Ag1 Ba6 Pd2 in P-31m, no. 162
functional: r²SCAN
ρ(300 K) for 8 nm × 8 nm wire from r2SCAN: 76.6 micro-ohm cm

Ir1 Ta6 W5 in C2/m, no. 12
functional: r²SCAN
ρ(300 K) for 8 nm × 8 nm wire from r2SCAN: 24.2 micro-ohm cm

Zr3In in Pm-3m
functional: r²SCAN
ρ(300 K) for 8 nm × 8 nm wire from r2SCAN: 52.5 micro-ohm cm

Au4 Ba1 Ga4 in I4/m, no. 87
functional: r²SCAN
ρ(300 K) for 8 nm × 8 nm wire from r2SCAN: 43.0 micro-ohm cm

La2Rh in Pnma
functional: r²SCAN
ρ(300 K) for 8 nm × 8 nm wire from r2SCAN: 112.1 micro-ohm cm

Zr4SiC2 in Cmcm
functional: r²SCAN
ρ(300 K) for 8 nm × 8 nm wire from r2SCAN: 47.3 micro-ohm cm

C4 Ta2 Ti3 in P-3m1, no. 164
functional: r²SCAN
ρ(300 K) for 8 nm × 8 nm wire from r2SCAN: 41.3 micro-ohm cm

Sr3Mg7Ga4 in Immm
functional: r²SCAN
ρ(300 K) for 8 nm × 8 nm wire from r2SCAN: 48.7 micro-ohm cm

La3 Mg7 Tl4 in Immm, no. 71
functional: r²SCAN
ρ(300 K) for 8 nm × 8 nm wire from r2SCAN: 62.2 micro-ohm cm

La3 Os1 in Pnma, no. 62
functional: r²SCAN
ρ(300 K) for 8 nm × 8 nm wire from r2SCAN: 516.5 micro-ohm cm

N1 O1 Ti3 in R3c, no. 161
functional: r²SCAN
ρ(300 K) for 8 nm × 8 nm wire from r2SCAN: 78.1 micro-ohm cm